crystal	space group	case	functional	density of states N(E) averaged over approximately EF ± 0.4 eV [states/eV per atom]	DOS spin polarization near EF [%]	total spin magnetic moment of the cell [μ_B]	maximum local spin moment [μ_B]
MnPdNiGa	I-4m2	Si substituting for Ga, 20% Si	DFT-r2SCAN	0.386	-5.79	22.56	3.942